Formula; Space group; System; Theory; Remark; Result
monoclinic ZrO2; -; Y_Zr, charge +1, spin 1, about C1 symmetry, nucleus: O with 2 Zr at 2.12 to 2.14 Å, 1 O at 2.26 Å and 1 Y at 2.26 Å, 2.65 Å from the atom with the most spin; r²SCAN on HSE06 geometries; "a lower, rearranged state exists; in a test radical the isotropic part was over 25% off the all-electron value"; "¹⁷O hyperfine coupling (A_xx + A_yy + A_zz)/3 -41.9 MHz; uniaxial hyperfine constant b of the oxygen-17 nucleus (A∥ = a + 2b) -35.0 MHz"
monoclinic HfO2; P21/c; In on Hf's site next to interstitial H, charge -1, spin 1/2, about C1 symmetry, nucleus: O with 4 Hf at 2.12 to 2.28 Å, 2.14 Å from the atom with the most spin; PBEsol on HSE06 geometries; this charge is never the stable one; "¹⁷O hyperfine coupling (A_xx + A_yy + A_zz)/3 -0.32 MHz; uniaxial hyperfine constant b of the oxygen-17 nucleus (A∥ = a + 2b) -5.98 MHz; N↑ − N↓ in the atom's Voronoi cell 0.076 electrons"
cubic In2O3; -; Rh_In, charge +2, spin 1, on the In site with 6 O at a mean 2.18 Å, about Ci symmetry, nucleus: O with 4 In at 2.10 to 2.29 Å, 3.99 Å from the atom with the most spin, mean of 2 alike; PBEsol on HSE06 geometries; -; "¹⁷O hyperfine coupling (A_xx + A_yy + A_zz)/3 -3.10 MHz; uniaxial hyperfine constant b of the oxygen-17 nucleus (A∥ = a + 2b) -1.94 MHz; ¹⁷O nuclear quadrupole coupling e²Qq/h -1.62 MHz; N↑ − N↓ in the atom's Voronoi cell 0.047 electrons"
ordered Hf0.5Zr0.5O2; Pc, #7; H_i-Mg_Hf pair, polar orthorhombic phase, Hf and Zr in alternate (001) planes, charge 0, spin 1/2, about C1 symmetry, nucleus: O with 1 Mg at 2.10 Å, 1 Hf at 2.27 Å and 1 Zr at 2.27 Å, with the most spin; HSE06; this charge is never the stable one; "¹⁷O hyperfine coupling (A_xx + A_yy + A_zz)/3 -46.9 MHz; uniaxial hyperfine constant b of the oxygen-17 nucleus (A∥ = a + 2b) -126 MHz; ¹⁷O nuclear quadrupole coupling e²Qq/h -14.5 MHz; EFG asymmetry (V_xx − V_yy)/V_zz 0.04; N↑ − N↓ in the atom's Voronoi cell 0.849 electrons; net s-electron spin within the atom's projector augmented-wave sphere 0.012 electrons"
α-Al2O3; R-3c, #167; Pt_Al, charge 0, spin 1/2, about C1 symmetry, nucleus: O with 3 Al at 1.84 to 1.99 Å and 1 Pt at 2.00 Å, 2.0 Å from the atom with the most spin, mean of 2 alike; DD-PBE0 on HSE06 geometries; -; "¹⁷O hyperfine coupling (A_xx + A_yy + A_zz)/3 -10.6 MHz; uniaxial hyperfine constant b of the oxygen-17 nucleus (A∥ = a + 2b) -3.01 MHz; ¹⁷O nuclear quadrupole coupling e²Qq/h -5.01 MHz; N↑ − N↓ in the atom's Voronoi cell 0.013 electrons"
alpha-quartz GeO2; P3121, #152; Hf_Ge-Hf_Ge pair, charge +1, spin 1/2, about C1 symmetry, nucleus: O with 1 Ge at 1.74 Å and 1 Hf at 1.94 Å, 2.54 Å from the atom with the most spin; r²SCAN on HSE06 geometries; "a lower, rearranged state exists; in a test radical the isotropic part was over 25% off the all-electron value"; "¹⁷O hyperfine coupling (A_xx + A_yy + A_zz)/3 -26.9 MHz; uniaxial hyperfine constant b of the oxygen-17 nucleus (A∥ = a + 2b) -21.4 MHz"
cubic Y2O3; -; O_i-O_i pair, charge -1, spin 1/2, about C1 symmetry, nucleus: O with 1 O at 1.46 Å and 3 Y at 2.29 to 2.40 Å, part of the defect, 4.46 Å from the atom with the most spin; DD-PBE0 on HSE06 geometries; this charge is never the stable one; "¹⁷O hyperfine coupling (A_xx + A_yy + A_zz)/3 -1.25 MHz; uniaxial hyperfine constant b of the oxygen-17 nucleus (A∥ = a + 2b) -0.49 MHz; ¹⁷O nuclear quadrupole coupling e²Qq/h -18.7 MHz; N↑ − N↓ in the atom's Voronoi cell 0.002 electrons"
periclase (MgO); -; Ti_Mg-Sc_Mg pair, charge +1, spin 1, about C2v symmetry, nucleus: O with 5 Mg at 2.08 to 2.12 Å and 1 Ti at 2.16 Å, 2.16 Å from the atom with the most spin, mean of 2 alike; PBEsol on HSE06 geometries; -; "¹⁷O hyperfine coupling (A_xx + A_yy + A_zz)/3 1.42 MHz; uniaxial hyperfine constant b of the oxygen-17 nucleus (A∥ = a + 2b) -1.23 MHz; N↑ − N↓ in the atom's Voronoi cell 0.038 electrons"
A-type La2O3; -; V_La-Si_La pair, charge -1, spin 1/2, about C1 symmetry, nucleus: O with 1 O at 2.40 Å and 4 La at 2.48 to 3.04 Å, with the most spin; DD-PBE0 on HSE06 geometries; this charge is never the stable one; "¹⁷O hyperfine coupling (A_xx + A_yy + A_zz)/3 -39.8 MHz; uniaxial hyperfine constant b of the oxygen-17 nucleus (A∥ = a + 2b) -110 MHz; ¹⁷O nuclear quadrupole coupling e²Qq/h -12.9 MHz; N↑ − N↓ in the atom's Voronoi cell 0.746 electrons"
InGaZnO4; P2/m, #10; Rh_Ga, Ga and Zn ordered in rows, charge 0, spin 1, about Cs symmetry, nucleus: O with 2 Zn at 1.96 to 1.97 Å, 1 Rh at 2.02 Å and 1 Ga at 2.08 Å, 2.02 Å from the atom with the most spin; r²SCAN on HSE06 geometries; in a test radical the isotropic part was over 25% off the all-electron value; "¹⁷O hyperfine coupling (A_xx + A_yy + A_zz)/3 -35.6 MHz; uniaxial hyperfine constant b of the oxygen-17 nucleus (A∥ = a + 2b) 8.20 MHz"
zircon-type HfSiO4; -; V_O-Si_Hf pair, charge -1, spin 1/2, about C1 symmetry, nucleus: O with 1 Si at 1.60 Å and 1 Hf at 2.06 Å, 2.42 Å from the atom with the most spin; HSE06; -; "¹⁷O hyperfine coupling (A_xx + A_yy + A_zz)/3 -31.4 MHz; uniaxial hyperfine constant b of the oxygen-17 nucleus (A∥ = a + 2b) -4.93 MHz; ¹⁷O nuclear quadrupole coupling e²Qq/h -3.34 MHz; EFG asymmetry (V_xx − V_yy)/V_zz 0.54; N↑ − N↓ in the atom's Voronoi cell 0.039 electrons; net s-electron spin within the atom's projector augmented-wave sphere 0.004 electrons"
alpha-quartz SiO2; -; Na_i-B_Si pair, charge -1, spin 1/2, about C1 symmetry, nucleus: O with 2 Si at 1.62 to 1.63 Å, 3.26 Å from the atom with the most spin; PBEsol on HSE06 geometries; this charge is never the stable one; "¹⁷O hyperfine coupling (A_xx + A_yy + A_zz)/3 -25.4 MHz; uniaxial hyperfine constant b of the oxygen-17 nucleus (A∥ = a + 2b) -2.48 MHz; ¹⁷O nuclear quadrupole coupling e²Qq/h -5.30 MHz; N↑ − N↓ in the atom's Voronoi cell 0.037 electrons"
wurtzite ZnO; P63mc; Mn on Zn's site, charge 0, spin 5/2, about C3v symmetry, nucleus: O with 4 Zn at 1.97 to 1.99 Å, 3.21 Å from the atom with the most spin; DD-PBE0 on HSE06 geometries; -; "¹⁷O hyperfine coupling (A_xx + A_yy + A_zz)/3 -0.61 MHz; uniaxial hyperfine constant b of the oxygen-17 nucleus (A∥ = a + 2b) -0.39 MHz; ¹⁷O nuclear quadrupole coupling e²Qq/h 0.13 MHz; N↑ − N↓ in the atom's Voronoi cell 0.005 electrons"
β-Ga2O3; C2/m; As on Ga's site, charge +1, spin 1/2, on the Ga site with 4 O at a mean 1.84 Å, about Cs symmetry, nucleus: O with 1 As at 1.77 Å and 2 Ga at 1.90 to 2.11 Å, 1.77 Å from the atom with the most spin, mean of 2 alike; r²SCAN on HSE06 geometries; "this charge is never the stable one; in a test radical the isotropic part was over 25% off the all-electron value"; "¹⁷O hyperfine coupling (A_xx + A_yy + A_zz)/3 -54.2 MHz; uniaxial hyperfine constant b of the oxygen-17 nucleus (A∥ = a + 2b) -9.41 MHz"